formula & system & functional & remark & result \\
\hline
amorphous InGaZnO_x (In/Ga/Zn molar ratio 3/1/1) & Zn atom (bonded to 4 O; 1.84 Å from the defect) at an O vacancy (charge 0; the missing O was bonded to 2 In and 1 Zn; nearest metals In at 1.7 Å, Zn at 1.8 Å, In at 1.9 Å, In at 3.3 Å and Zn at 3.3 Å) & r2SCAN & not checked against measurements; a learned potential made the glass; it may ionize in a larger cell; includes a lasting rearrangement of the glass; with the core hole its sign may differ & Zn 1s XPS binding energy shift (initial-state approximation) referenced to the mean of all Zn sites in the defect-free film 0.34 eV; Zn 1s BE shift (initial state only, same atom, defective minus pristine) 0.17 eV \\
Te-doped GaN (P63mc, 1.39% of N sites substituted, 6.1×10²⁰ cm⁻³) & periodic array of neutral dopants, at the undoped r2SCAN lattice, no spin-orbit coupling & LAK on r²SCAN geometries & not checked against measurements & doped-to-undoped band velocity ratio at the Fermi surface, corrected for supercell band folding 0.99; band-unfolding weight on the Fermi surface 94 %; Te-projected weight of the band at E$_{F}$ 0.5 %; projected weight of the undoped band on the atom to be replaced, at the Fermi surface 0.9 % \\
MoO(OH) adsorbed on the Si-terminated (10$\bar{1}$1) surface of hexagonal MoSi$_{2}$ & - & rev-vdW-DF2 & - & minimum Mo-Mo bond length between adsorbate and surface 2.36 Å; shortest adsorbate-to-substrate Mo–Si bond distance 2.43 Å; shortest adsorbate-to-substrate O–Si bond distance 1.70 Å; shortest adsorbate-to-substrate O–Mo bond distance 2.19 Å; longest Mo–O bond in the adsorbed species 2.24 Å; d_O–H of the adsorbed species 0.98 Å \\
tBuOH adsorbed on Si0.5Ge0.5(100)-(2×1), with one H on each dimer atom & coverage 0.82 per nm², intact & r²SCAN+rVV10 & one random arrangement of the alloy; at best metastable, as a reacted form is lower in r2SCAN+rVV10 & net atoms-in-molecules (Bader) charge on the adsorbate -0.02 e; change in vacuum level on adsorption -0.27 eV \\
hydrogen interstitial in the subsurface region of Al$_{3}$Ti(110) (Al-terminated) & 1.4 H atoms/nm², most stable site up to 2.15 Å deep & rev-vdW-DF2 & - & maximum displacement of the host atoms 0.29 Å; host-lattice strain energy 0.17 eV \\
α-cristobalite SiO$_{2}$(101) with 4.9 Q³ silanols/nm² & Cl atom (in Cl2HMoO2; bonded to Mo; accepting an H bond from O; one of 2 alike) of the adsorbed product of the step O-MoOCl3* + H2O → O-MoOCl2(OH)* + HCl (earlier: MoOCl4 binds at O-H and loses Cl as HCl), coverage 0.61 per nm² & PBEsol ΔSCF on r²SCAN+rVV10 geometries & its lab check passed, but had no case like this; the product may have lower forms & Cl 2p3/2 core ionization energy (relative to the vacuum level of the surface with no adsorbate, calibrated using one experimental peak) 204.44 eV \\
V_O+2H complex in a-InGaO (In:Ga = 2:1) & mean over sites & r2SCAN & a learned potential made the glass; not checked against measurements; only 4 of 8 sites gave a value & energy change per H on filling the vacancy from H$_{2}$ gas (negative if energy is released), charge state 0 when empty and 0 when filled, E$_{F}$ = E$_{C}$ 0.14 eV; energy change per H on filling the vacancy from H$_{2}$ gas (negative if energy is released), charge state +2 when empty and 0 when filled, E$_{F}$ = E$_{C}$ 0.70 eV \\
β-Si$_{3}$N$_{4}$ (0001) with surface densities of 6.0 nm⁻² for NH$_{2}$ and 6.0 nm⁻² for NH & Mo atom (in Cl3H3MoN2; bonded to N and 3 Cl, and to N of the surface) of the adsorbed product of the step N-MoCl4* + N2H4 → N-MoCl3(NHNH2)* + HCl (earlier: MoCl5 binds at N-H and loses Cl as HCl), coverage 0.67 per nm² & r²SCAN+rVV10 & the product may have lower forms & Mo–N bond length 1.95 Å; smallest bond length d(Mo–Cl) 2.37 Å; largest bond length d(Mo–Cl) 2.39 Å; interatomic distance of the Mo-N bond (adsorbate to substrate) 1.76 Å; height along the surface normal, measured from the adsorbate-free slab's topmost heavy atom 1.7 Å \\